Simulation summary

## Fe₂Ni₂Tl (R3̄m)
PBEsol+SOC results
density of states N(E) averaged over approximately EF ± 0.2 eV: 1.041 states/eV per atom
largest atomic spin magnetic moment: 2.732 μ_B
largest orbital moment magnitude on any atom: 0.060 μ_B

## ScCu₄Cd (F4̄3m), (110)-plane biaxial strain: +2.4%
r2SCAN meta-GGA results
density of states N(E) averaged over approximately EF ± 0.2 eV: 0.477 states/eV per atom
strain-induced change in total energy: 11.54 meV per atom
half-trace of the in-plane stress tensor (compression negative): 5.129 GPa

## La₂MnO₄ (I4/mmm)
PBEsol+SOC results
remark: not the ground state
density of states N(E) averaged over approximately EF ± 0.2 eV: 0.378 states/eV per atom
largest atomic spin magnetic moment: 3.716 μ_B
largest orbital moment magnitude on any atom: 0.015 μ_B

## WSi (P4/nmm), ε = +2% along [100], all other strain components zero
DFT-LDA results
density of states N(E) averaged over approximately EF ± 0.2 eV: 0.261 states/eV per atom
mean magnitude of the group velocity on the Fermi surface: 4.592 10⁵ m/s
strain-induced change in total energy: 6.809 meV per atom
longitudinal stress in uniaxial tension (+) or compression (−): 7.758 GPa

## CdSnO2 (I-42d), on the lattice of CdZnO2
HSE06 hybrid DFT results
density of states N(E) averaged over approximately EF ± 0.2 eV: 0.202 states/eV per atom

## V₂GaC MAX phase, ε = +3.6% along [112̄0], all other strain components zero
r2SCAN+SOC results
density of states N(E) averaged over approximately EF ± 0.2 eV: 0.585 states/eV per atom
strain-induced change in total energy: 15.51 meV per atom
longitudinal stress in uniaxial tension (+) or compression (−): 11.33 GPa

## alpha-VIr (Cmmm)
HSE06 hybrid DFT results
density of states N(E) averaged over approximately EF ± 0.2 eV: 0.145 states/eV per atom

## CaFe₂Al₃ (P4/mmm)
HSE06 hybrid DFT results
density of states N(E) averaged over approximately EF ± 0.2 eV: 0.243 states/eV per atom
spin polarization near EF: -0.51 %
Voigt–Reuss–Hill shear modulus: 46.92 GPa
aggregate Young's modulus Y (VRH): 116.4 GPa
elastic constant C11: 112.5 GPa
elastic constant C12: 72.53 GPa